{"compound": "CuSnBi", "space_group": "R-3m", "system": "at 6 GPa", "method": "r2SCAN", "lattice constant a [Å]": 4.336, "lattice constant c [Å]": 24.93, "density [g/cm³]": 9.605, "mean distance to the nearest neighbour [Å]": 2.692, "shortest distance from Sn to its first shell of neighbours [Å]": 2.644, "longest distance from Sn to its first shell of neighbours [Å]": 2.757}